HSE gives ordered Cs₀.₅Rb₁.₅GeCl₃Br in Amm2, #38 a mean distance from Rb to its 9 nearest neighbours of 3.610 Å.